Computed values

Within HSE06-D3(BJ)//r2SCAN+rVV10, the reaction Ga* + 3 F* + 2 HCOOH(g) → Ga vacancy + GaF(HCOO)2(g) + 2 HF(g) at a top Ga atom (originally bonded to 5 F) on 5-fold site on the GaF₃(01-12) surface (2.01 nm² cell) (remark: r2SCAN+rVV10 missed its lab check on which materials etch) is found to have an overall ΔE per removed atom of 3.70 eV.

The reaction Hf* + 4 F* + Hacac(g) → Hf vacancy + HfF3(acac)(g) + HF(g) at a top Hf atom (originally bonded to 6 F) on HfF4(100) (1.52 nm² cell) was studied in ωB97M-V//r2SCAN+rVV10 (remark: r2SCAN+rVV10 missed its lab check on which materials etch), where its overall ΔE per removed atom equals 3.31 eV.

Within RPBE//r2SCAN+rVV10, the reaction Zn* + 2 F* + CH4(g) → Zn vacancy + ZnF(CH3)(g) + HF(g) at a top Zn atom (originally bonded to 4 F and 1 O) on fluorinated wurtzite ZnO(10-10) with 11.9 F/nm² (1.34 nm² cell) (remark: r2SCAN+rVV10 missed its lab check on which materials etch; the surface is metastable, as it has a lower form) is found to have an overall ΔE per removed atom of 1.98 eV.

Within r2SCAN+rVV10, the reaction Al* + 3 F* + 2 SiH4(g) → Al vacancy + AlH2F(g) + 2 SiH3F(g) at a top Al atom (originally bonded to 3 F and 3 O) on fluorinated α-Al₂O₃(0001) with 10.2 F/nm² (in a rebuilt form of the surface, 1.37 nm² cell) (remark: this method missed its lab check on which materials etch; the starting site has a lower form; the surface has many rebuilt forms, and lower ones may exist) is found to have an overall ΔE per removed atom of 5.88 eV.

The reaction Hf* + 4 Cl* + 2 HCOOH(g) → Hf vacancy + HfCl2(HCOO)2(g) + 2 HCl(g) at a top Hf atom (originally bonded to 4 O and 3 Cl) on chlorinated monoclinic HfO2(-111), with 9.2 Cl per nm² (1.31 nm² cell) was studied in r2SCAN+rVV10 (remark: this method missed its lab check on which materials etch; includes the strain of a crowded layer; may include a rearrangement of the surface), where its overall ΔE per removed atom equals 1.50 eV.

The etch reaction HfF4(s) + 2 HI(g) → HfF2I2(g) + 2 HF(g) of bulk solid HfF₄ (C2/c) was studied in rev-vdW-DF2//r2SCAN+rVV10 (remark: only r2SCAN+rVV10 has a lab check's verdict), where its overall ΔE per removed atom equals 2.70 eV.

The reaction Al* + 3 F* + 3 SiH4(g) → AlH3(g) + 3 SiH3F(g) at the added Al atom (originally bonded to 5 F) on defective α-AlF₃(01-12) surface with one AlF₃ added as an ad-unit (1.92 nm² cell) was studied in rev-vdW-DF2//r2SCAN+rVV10 (remark: r2SCAN+rVV10 missed its lab check on which materials etch), where its overall ΔE per removed atom equals 4.66 eV.

Within ωB97M-V//r2SCAN+rVV10, the reaction Ni* + 2 Cl* + Hhfac(g) → Ni vacancy + NiCl(hfac)(g) + HCl(g) at a top Ni atom (originally bonded to 5 Cl) on (10-14) facet of NiCl₂ (1.44 nm² cell) (remark: r2SCAN+rVV10 missed its lab check on which materials etch) is found to have an overall ΔE per removed atom of 3.19 eV.

Within rev-vdW-DF2//r2SCAN+rVV10, the reaction Zr* + 4 F* + 2 Zn(C2H5)2(g) → Zr vacancy + ZrF2(C2H5)2(g) + 2 ZnF(C2H5)(g) at a top Zr atom (originally bonded to 6 F) on (-111) crystal plane of beta-phase ZrF₄, as a surface (1.80 nm² cell) (remark: r2SCAN+rVV10 missed its lab check on which materials etch) is found to have an overall ΔE per removed atom of 4.39 eV.

Within HSE06-D3(BJ)//r2SCAN+rVV10, the reaction La* + 3 F* + Sn(acac)2(g) → La vacancy + LaF2(acac)(g) + SnF(acac)(g) at a top La atom (originally bonded to 9 F) on (0001) facet of LaF₃ (1.33 nm² cell) (remark: r2SCAN+rVV10 missed its lab check on which materials etch) is found to have an overall ΔE per removed atom of 5.15 eV.

Within r2SCAN+rVV10, the etch reaction SnF4(s) + HI(g) → SnF3I(g) + HF(g) of bulk SnF4 (I4/mmm) is found to have an overall ΔE per removed atom of 1.38 eV.

The reaction Zn* + 2 F* + HBr(g) → Zn vacancy + ZnFBr(g) + HF(g) at a top Zn atom (originally bonded to 5 F) on ZnF2(110) (1.65 nm² cell) was studied in RPBE//r2SCAN+rVV10 (remark: r2SCAN+rVV10 missed its lab check on which materials etch), where its overall ΔE per removed atom equals 1.03 eV.

The reaction In* + 3 F* + CO(g) → In vacancy + InF3(CO)(g) at a top In atom (originally bonded to 6 F) on (01-12) facet of InF₃ (1.17 nm² cell) was studied in r2SCAN+rVV10 (remark: not checked against measurements), where its overall ΔE per removed atom equals 4.52 eV.

Within ωB97M-V//r2SCAN+rVV10, the reaction In* + 3 F* + HCl(g) → In vacancy + InF2Cl(g) + HF(g) at a top In atom (originally bonded to 3 O and 3 F) on bixbyite-structure In₂O₃(111) fluorinated to 3.4 F per nm² (1.78 nm² cell) (remark: r2SCAN+rVV10 missed its lab check on which materials etch) is found to have an overall ΔE per removed atom of 6.01 eV.

The reaction Ga* + 3 F* + 3 Hacac(g) → Ga vacancy + Ga(acac)3(g) + 3 HF(g) at a top Ga atom (originally bonded to 3 F and 2 O) on fluorinated β-Ga2O3(010), with 11.6 F per nm² (1.37 nm² cell) was studied in RPBE//r2SCAN+rVV10 (remark: r2SCAN+rVV10 missed its lab check on which materials etch; the surface is metastable, as it has a lower form), where its overall ΔE per removed atom equals 2.05 eV.

Within HSE06-D3(BJ)//r2SCAN+rVV10, the reaction Sc* + 3 F* + SiCl4(g) → Sc vacancy + ScF2Cl(g) + SiFCl3(g) at a top Sc atom (originally bonded to 5 F) on 5-fold site on the ScF₃(100) surface (1.62 nm² cell) (remark: r2SCAN+rVV10 missed its lab check on which materials etch; the vacancy's form may be peculiar to r2SCAN+rVV10) is found to have an overall ΔE per removed atom of 5.45 eV.